{"formula": "Ca₂BiO₂(AsO₄)", "sg": "Cmc2₁, no. 36", "xc": "r2SCAN", "remark": "signs depend on the cell's orientation", "piezoelectric charge constant (d15) [pC/N]": -1.8, "piezoelectric charge constant (d24) [pC/N]": -5.2, "piezoelectric charge constant (d31) [pC/N]": -0.1, "piezoelectric charge constant (d32) [pC/N]": 7.1, "piezoelectric charge constant (d33) [pC/N]": -2.4}
{"formula": "Ag₂NiGeS₄", "sg": "P1, no. 1", "xc": "r2SCAN and PBEsol+U", "remark": "signs depend on the cell's orientation", "piezoelectric charge constant (d11) [pC/N]": 1.0, "piezoelectric charge constant (d12) [pC/N]": -2.5, "piezoelectric charge constant (d13) [pC/N]": 2.3, "piezoelectric charge constant (d14) [pC/N]": 13.9, "piezoelectric charge constant (d15) [pC/N]": 3.2, "piezoelectric charge constant (d16) [pC/N]": -6.5}
{"formula": "BiGaTe", "sg": "Cm, no. 8", "xc": "r2SCAN+rVV10 and r2SCAN", "remark": "signs depend on the cell's orientation", "piezoelectric charge constant (d31) [pC/N]": 0.1, "piezoelectric charge constant (d32) [pC/N]": 1.0, "piezoelectric charge constant (d33) [pC/N]": 4.4, "piezoelectric charge constant (d35) [pC/N]": 14.5}
{"formula": "Li(H2SeO3)(HSeO3)", "sg": "Pc", "xc": "r2SCAN", "remark": "signs depend on the cell's orientation", "piezoelectric charge constant (d11) [pC/N]": -3.7, "piezoelectric charge constant (d12) [pC/N]": 1.4, "piezoelectric charge constant (d13) [pC/N]": -4.3, "piezoelectric charge constant (d15) [pC/N]": 6.1, "piezoelectric charge constant (d24) [pC/N]": -1.8, "piezoelectric charge constant (d26) [pC/N]": 1.7}
{"formula": "Cu₃VTe₂Se₂", "sg": "Cmm2, no. 35", "xc": "r2SCAN", "remark": "signs depend on the cell's orientation", "piezoelectric charge constant (d15) [pC/N]": 7.4, "piezoelectric charge constant (d24) [pC/N]": -8.2, "piezoelectric charge constant (d31) [pC/N]": 1.2, "piezoelectric charge constant (d32) [pC/N]": -3.6, "piezoelectric charge constant (d33) [pC/N]": 0.7}
{"formula": "BiMgO₃", "sg": "R3, no. 146", "xc": "r2SCAN", "remark": "signs depend on the cell's orientation", "piezoelectric charge constant (d11) [pC/N]": 0.1, "piezoelectric charge constant (d14) [pC/N]": 0.9, "piezoelectric charge constant (d15) [pC/N]": -4.0, "piezoelectric charge constant (d22) [pC/N]": 1.8, "piezoelectric charge constant (d31) [pC/N]": -2.1, "piezoelectric charge constant (d33) [pC/N]": -1.4}
{"formula": "RuAsP", "sg": "Pmn2₁, no. 31", "xc": "r2SCAN", "remark": "signs depend on the cell's orientation", "piezoelectric charge constant (d15) [pC/N]": -0.1, "piezoelectric charge constant (d24) [pC/N]": 0.2, "piezoelectric charge constant (d31) [pC/N]": -0.6, "piezoelectric charge constant (d32) [pC/N]": -0.2, "piezoelectric charge constant (d33) [pC/N]": 0.4}
{"formula": "BaYMgNbO₆", "sg": "P1, no. 1", "xc": "r2SCAN", "remark": "signs depend on the cell's orientation", "piezoelectric charge constant (d21) [pC/N]": -1.7, "piezoelectric charge constant (d22) [pC/N]": 5.1, "piezoelectric charge constant (d23) [pC/N]": 0.1, "piezoelectric charge constant (d24) [pC/N]": -5.1, "piezoelectric charge constant (d25) [pC/N]": -2.7, "piezoelectric charge constant (d26) [pC/N]": 1.9}
{"formula": "YInGeS₄", "sg": "P2₁, no. 4", "xc": "r2SCAN+rVV10 and r2SCAN", "remark": "signs depend on the cell's orientation", "piezoelectric charge constant (d14) [pC/N]": 10.8, "piezoelectric charge constant (d16) [pC/N]": 6.0, "piezoelectric charge constant (d21) [pC/N]": 2.2, "piezoelectric charge constant (d22) [pC/N]": -9.2, "piezoelectric charge constant (d23) [pC/N]": -5.4, "piezoelectric charge constant (d25) [pC/N]": 14.0}
{"formula": "FeV3(PO4)6", "sg": "R3", "xc": "r2SCAN+U and HSE06", "remark": "signs depend on the cell's orientation", "piezoelectric charge constant (d11) [pC/N]": -0.7, "piezoelectric charge constant (d14) [pC/N]": 6.1, "piezoelectric charge constant (d15) [pC/N]": 6.2, "piezoelectric charge constant (d22) [pC/N]": 1.5, "piezoelectric charge constant (d31) [pC/N]": 2.8, "piezoelectric charge constant (d33) [pC/N]": -2.6}
{"formula": "Ta₂Ir₂GaSb", "sg": "I4̄2d, no. 122", "xc": "r2SCAN", "remark": "signs depend on the cell's orientation", "piezoelectric charge constant (d14) [pC/N]": 4.0, "piezoelectric charge constant (d36) [pC/N]": 4.2}
{"formula": "Cu₂CdSiTeS₃", "sg": "Cm, no. 8", "xc": "r2SCAN", "remark": "signs depend on the cell's orientation", "piezoelectric charge constant (d11) [pC/N]": 0.4, "piezoelectric charge constant (d12) [pC/N]": 0.6, "piezoelectric charge constant (d13) [pC/N]": -2.2, "piezoelectric charge constant (d15) [pC/N]": 7.0, "piezoelectric charge constant (d24) [pC/N]": -6.2, "piezoelectric charge constant (d26) [pC/N]": -2.6}
{"formula": "MgZnCo₄S₈", "sg": "F4̄3m, no. 216", "xc": "r2SCAN", "remark": "signs depend on the cell's orientation", "piezoelectric charge constant (d14) [pC/N]": -2.6}
{"formula": "Zn2SiO5", "sg": "Imm2", "xc": "r2SCAN", "remark": "signs depend on the cell's orientation", "piezoelectric charge constant (d15) [pC/N]": -4.5, "piezoelectric charge constant (d24) [pC/N]": -5.3, "piezoelectric charge constant (d31) [pC/N]": -1.3, "piezoelectric charge constant (d32) [pC/N]": -3.2, "piezoelectric charge constant (d33) [pC/N]": 5.2}
{"formula": "Ag₂HgSiTeS₃", "sg": "Cm, no. 8", "xc": "r2SCAN+rVV10 and r2SCAN", "remark": "signs depend on the cell's orientation", "piezoelectric charge constant (d31) [pC/N]": 2.9, "piezoelectric charge constant (d32) [pC/N]": 0.6, "piezoelectric charge constant (d33) [pC/N]": -1.2, "piezoelectric charge constant (d35) [pC/N]": 0.9}
{"formula": "AlTa₃(PO₄)₆", "sg": "R3, no. 146", "xc": "r2SCAN", "remark": "signs depend on the cell's orientation", "piezoelectric charge constant (d11) [pC/N]": 0.0, "piezoelectric charge constant (d14) [pC/N]": -0.9, "piezoelectric charge constant (d15) [pC/N]": 0.8, "piezoelectric charge constant (d22) [pC/N]": 0.3, "piezoelectric charge constant (d31) [pC/N]": 0.3, "piezoelectric charge constant (d33) [pC/N]": -1.8}
{"formula": "MgZnTe₂", "sg": "I4̄2d, no. 122", "xc": "r2SCAN+rVV10 and r2SCAN", "remark": "signs depend on the cell's orientation", "piezoelectric charge constant (d14) [pC/N]": 2.1, "piezoelectric charge constant (d36) [pC/N]": 2.7}
{"formula": "La₃AgSnS₇", "sg": "P6₃, no. 173", "xc": "r2SCAN", "remark": "signs depend on the cell's orientation", "piezoelectric charge constant (d14) [pC/N]": -2.2, "piezoelectric charge constant (d15) [pC/N]": -4.0, "piezoelectric charge constant (d31) [pC/N]": -13.1, "piezoelectric charge constant (d33) [pC/N]": 29.8}
{"formula": "wurtz-stannite Li₂CdSnS₄", "xc": "r2SCAN", "remark": "signs depend on the cell's orientation", "piezoelectric charge constant (d15) [pC/N]": 12.6, "piezoelectric charge constant (d24) [pC/N]": 10.1, "piezoelectric charge constant (d31) [pC/N]": 2.3, "piezoelectric charge constant (d32) [pC/N]": 6.3, "piezoelectric charge constant (d33) [pC/N]": -7.8}
{"formula": "Ag₂InGaTe₂Se₂", "sg": "C2, no. 5", "xc": "r2SCAN+rVV10 and r2SCAN", "remark": "signs depend on the cell's orientation", "piezoelectric charge constant (d34) [pC/N]": 12.4, "piezoelectric charge constant (d36) [pC/N]": 0.2}
{"formula": "Al₅P₃S₃", "sg": "Pmm2, no. 25", "xc": "r2SCAN", "remark": "signs depend on the cell's orientation", "piezoelectric charge constant (d15) [pC/N]": -1.8, "piezoelectric charge constant (d24) [pC/N]": -7.0, "piezoelectric charge constant (d31) [pC/N]": 0.1, "piezoelectric charge constant (d32) [pC/N]": -0.8, "piezoelectric charge constant (d33) [pC/N]": 0.5}
{"formula": "Gd3GaO6", "sg": "Cmc21", "xc": "r2SCAN and HSE06", "remark": "signs depend on the cell's orientation", "piezoelectric charge constant (d15) [pC/N]": 6.0, "piezoelectric charge constant (d24) [pC/N]": 3.0, "piezoelectric charge constant (d31) [pC/N]": -0.3, "piezoelectric charge constant (d32) [pC/N]": -1.3, "piezoelectric charge constant (d33) [pC/N]": 1.2}
{"formula": "CaVSi2O7", "sg": "C2", "xc": "r2SCAN+U and HSE06", "remark": "signs depend on the cell's orientation", "piezoelectric charge constant (d14) [pC/N]": 8.4, "piezoelectric charge constant (d16) [pC/N]": 2.7, "piezoelectric charge constant (d21) [pC/N]": 0.6, "piezoelectric charge constant (d22) [pC/N]": -0.8, "piezoelectric charge constant (d23) [pC/N]": -1.9, "piezoelectric charge constant (d25) [pC/N]": 2.4}
{"formula": "Ca₃GeSe₄", "sg": "Pmm2, no. 25", "xc": "r2SCAN+rVV10 and r2SCAN", "remark": "signs depend on the cell's orientation", "piezoelectric charge constant (d15) [pC/N]": 32.7, "piezoelectric charge constant (d24) [pC/N]": 14.2, "piezoelectric charge constant (d31) [pC/N]": -3.2, "piezoelectric charge constant (d32) [pC/N]": 1.6, "piezoelectric charge constant (d33) [pC/N]": 5.5}